First-principles data

DFT-r2SCAN predicts that KO$_3$ (#140) has a density of 2.21 g/cm³, an energy above competing phases of 53 meV/atom and a cohesive energy of 2.99 eV/atom.
DFT-HSE06 predicts that MnRh$_2$O$_4$ (#227) has a theoretical band gap of 2.72 eV.
DFT-r2SCAN predicts that SrGdNiO$_4$ (#107) has a shear modulus of 88 GPa and a Young's modulus of 223 GPa.
DFT-r2SCAN gives CrIrO$_4$ (#65) a volume of 10.1 Å³/atom.
DFT-HSE06 gives SrO (#221) a theoretical least direct gap of 4.39 eV. As measured, SrO (phase not stated) has a smallest direct gap of 5.79 eV (2 K, at X).
rev-vdW-DF2 predicts that Li$_3$P$_{11}$ (#8) has a volume of 20.4 Å³/atom.
DFT-r2SCAN gives anti-La2O3-type Mg$_3$N$_2$ a formation energy of -0.79 eV/atom. Measurements on Mg3N2 (cubic, Ia-3) find a formation enthalpy of -461.5 kJ/mol (298 K).
DFT-r2SCAN predicts that KPO$_2$F$_2$ (#62) has a net magnetic moment of 0.00 μB/atom.
DFT-r2SCAN gives antiperovskite Sc$_3$AlC (#221) a formation energy of -0.69 eV/atom.
DFT-r2SCAN predicts that Na2BeSe2 (Ibam) has a bulk modulus of 34 GPa.
r²SCAN with spin-orbit coupling, self-consistent gives Mo2FeB2 (P4/mbm) a self-consistent anisotropy constant K in r2SCAN of 0.50 MJ/m³ and a self-consistent anisotropy energy per magnetic atom in r2SCAN of 0.1652 meV.
DFT-r2SCAN gives Ba2P7Br (P21/m) a density of 3.61 g/cm³, an energy above competing phases of -23 meV/atom and a cohesive energy of 3.85 eV/atom.
DFT-HSE06 predicts that MgGeTeO$_6$ (#163) has a theoretical least direct gap of 4.83 eV and a theoretical band gap with spin-orbit coupling of 4.73 eV.
DFT-r2SCAN gives antiperovskite Y$_3$AlC a bulk modulus of 84 GPa.
r²SCAN+rVV10 gives SbAs3Te6 (Cm) a net magnetic moment of 0.00 μB/atom.
DFT-r2SCAN predicts that Fe$_{10}$GaB$_3$ (#225) has a theoretical band gap of 0.00 eV.
UppASD on a fit to orders in HSE06 gives R-phase BiFeO$_3$ a Néel temperature that the spin dynamics takes of 702 K, a frequency of the highest magnons at 300 K of 16.0 THz and a width of the highest magnons' line at 300 K of 1.2 THz.
DFT-HSE06 predicts that corundum-type In$_2$O$_3$ (#167) has a theoretical band gap of 2.74 eV. In experiments on it, the band gap is 3.0 eV (corundum type, approximate).
DFT-r2SCAN gives Sr$_3$Al$_2$N$_4$ (#52) a net magnetic moment of 0.00 μB/atom.
the RPA on formation and cohesion (on r²SCAN's orbitals) gives Cu$_4$TiS$_4$ (#121) a cohesive energy by the RPA of 3.88 eV per atom.
AFQMC on cohesion (with the RPA's size correction) predicts that CaCd$_2$P$_2$ (#164) has a cohesive energy by AFQMC of 2.82 eV per atom and a share of the cohesive energy that comes from correlation of 49 %.
DFT-r2SCAN predicts that stannite Cu2ZnSiTe4 (I-42m) has a net magnetic moment of 0.00 μB/atom.
DFT-r2SCAN predicts that the (111) surface of MnPd15Sn4 (P4/mmm) has a surface energy of 1.51 J/m2.
DFT-r2SCAN predicts that Ti$_6$Pd$_7$Al$_{16}$ (#225) has a shear modulus of 77 GPa and a Young's modulus of 194 GPa.